Simulation summary

At the DFT-LDA level, a 5-layer stack of H-MoTe2 in AbA CaC BcB CaC AbA stacking (stacking sequence read from the bottom up, capital letters denote anions) (remark: not checked against measurements) shows a lattice constant (fixed at the lone layer's) of 3.465 Å, an electrostatic potential step (vacuum above minus below) of 0.0 mV and an out-of-plane 2D polarization (positive upward) of 0.000 pC/m.